Simulation summary

Q: What does PBE give for ReO3-type tungstia?
A: The energy relative to the Pbcm structure is 31.93 meV/atom.

Q: What does SevenNet-l3i5 (machine-learned potential) give for beta-plumbous oxide (started as Pca21) (remark: doubtful: it includes the strain energy of another functional's geometry)?
A: The energy relative to the Pbcm structure is -0.010 meV/atom.